Calculated properties

| Crystal | Symmetry | Case | Theory | Result |
|---|---|---|---|---|
| Fr2HgPdCl6 | I4/mmm | - | r2SCAN+rVV10 | mean Bader basin volume (Fr) 41.3 Å³; mean Bader basin volume (Hg) 21.1 Å³; mean Bader basin volume (Pd) 16.4 Å³; mean Bader basin volume (Cl) 29.2 Å³ |
| Tl3OCl | P6_3/mmc, no. 194 | - | r2SCAN+rVV10 | field gradient Vzz (Tl) -26.7 ×10²¹ V/m²; field gradient's asymmetry (Tl) 0.90; field gradient Vzz (O) -1.55 ×10²¹ V/m²; field gradient's asymmetry (O) 0.00; quadrupole coupling size (O) 0.960 MHz; highest NQR line (O) 0.288 MHz |
| Np2CmO6 | C2, no. 5 | - | r2SCAN+U | other spins edge below the valence band top 1.70 eV; other spins edge above the conduction band bottom 0.87 eV |
| GaOF | Fddd, no. 70 | - | r2SCAN | mean electron effective mass 0.30 electron masses |
| MgGaSnS4 | Imma, no. 74 | - | r2SCAN | volume 21 Å³ per atom |
| Fe3Ni4Pd | Pmma, no. 51 | - | r2SCAN | mean Bader charge (Fe) 0.42 e; mean Bader charge (Ni) -0.18 e; mean Bader charge (Pd) -0.53 e |
| Nb4AuSnC2 | P-6m2 | 119Sn Mössbauer spectrum | r2SCAN | isomer shift against CaSnO3 or SnO2 (Sn) 2.00 mm/s; quadrupole splitting (Sn) 2.26 mm/s; field gradient Vzz (Sn) -27.2 ×10²¹ V/m²; field gradient's asymmetry (Sn) 0.00 |
| MnRuIrAl | F-43m | - | r2SCAN | wavelength (dip in reflectance) 410 nm; reflectance (dip in reflectance) 50 % |
| Ca4Ag3Ga | Pmm2, no. 25 | - | r2SCAN | plasma frequency 3.53 eV; rms Fermi velocity 4.38 ×10⁵ m/s; resistivity times mean free path 19.4 ×10⁻¹⁶ Ω m²; lowest plasma frequency 3.00 eV; highest plasma frequency 3.94 eV; resistivity times mean free path along best axis 16.6 ×10⁻¹⁶ Ω m² |
| TaNbRu | P3m1, no. 156 | - | r2SCAN | plasma frequency 4.82 eV; rms Fermi velocity 6.23 ×10⁵ m/s; resistivity times mean free path 14.1 ×10⁻¹⁶ Ω m²; lowest plasma frequency 4.69 eV; highest plasma frequency 5.07 eV; resistivity times mean free path along best axis 12.5 ×10⁻¹⁶ Ω m² |
| Ca8Pt2Au3 | Cmmm, no. 65 | - | r2SCAN | elastic constant (C11) 65.4 GPa; elastic constant (C12) 24.0 GPa; elastic constant (C13) 45.9 GPa; elastic constant (C22) 82.2 GPa; elastic constant (C23) 25.3 GPa; elastic constant (C33) 65.7 GPa |
| SrLaAgTeS2 | Cmcm, no. 63 | - | r2SCAN+rVV10 | mean Bader basin volume (Ag) 20.7 Å³; mean Bader basin volume (Sr) 20.6 Å³; mean Bader basin volume (La) 21.7 Å³; mean Bader basin volume (Te) 41.7 Å³; mean Bader basin volume (S) 33.9 Å³ |